Si(100)-p(2×2) with tilted dimers and no adsorbates, reaction SiMe3(NMe2) → SiMe3* + NMe2* (dissociative adsorption), 1.18 nm² cell; RPBE//r2SCAN+rVV10 (remark: not checked against measurements); adsorption energy prior to reaction, negative for binding -0.19 eV; E_rxn (product vs. separated reactants) -1.23 eV